Simulation summary

- gaseous MoCl(NCMe)2, name: bis(acetonitrile)chloromolybdenum: binary-encounter-Bethe (BEB) theory on Hartree-Fock orbitals with an ωB97M-V threshold (remark: not checked against measurements) total cross section for ionization by electron impact at 50 eV 18.0 Å², total cross section for ionization by electron impact at 70 eV 19.3 Å², total cross section for ionization by electron impact at 100 eV 19.0 Å²
- gaseous Sn(tBu)(NMe2), name: (tert-butyl)(dimethylamido)tin: binary-encounter-Bethe (BEB) theory on G0W0 levels//ωB97X-D3(BJ) (remark: not checked against measurements) total cross section for ionization by electron impact at 50 eV 24.8 Å², total cross section for ionization by electron impact at 70 eV 25.6 Å², total cross section for ionization by electron impact at 100 eV 24.4 Å², total cross section for ionization by electron impact at 200 eV 18.8 Å², total cross section for ionization by electron impact at 500 eV 10.8 Å², total cross section for ionization by electron impact at 1000 eV 6.48 Å²
- gaseous Ru(acac)(CO), name: (acetylacetonato)(carbonyl)ruthenium: binary-encounter-Bethe (BEB) theory on G0W0 levels//ωB97X-D3(BJ) (remark: not checked against measurements) total cross section for ionization by electron impact at 50 eV 24.4 Å², total cross section for ionization by electron impact at 70 eV 26.1 Å², total cross section for ionization by electron impact at 100 eV 25.8 Å², total cross section for ionization by electron impact at 200 eV 21.1 Å², total cross section for ionization by electron impact at 500 eV 12.7 Å², total cross section for ionization by electron impact at 1000 eV 7.76 Å²
- gaseous Zn(NiPr2), name: (diisopropylamido)zinc: binary-encounter-Bethe (BEB) theory on G0W0 levels//ωB97X-D3(BJ) (remark: not checked against measurements) total cross section for ionization by electron impact at 50 eV 22.0 Å², total cross section for ionization by electron impact at 70 eV 23.3 Å², total cross section for ionization by electron impact at 100 eV 22.8 Å², total cross section for ionization by electron impact at 200 eV 18.5 Å², total cross section for ionization by electron impact at 500 eV 11.3 Å², total cross section for ionization by electron impact at 1000 eV 6.97 Å²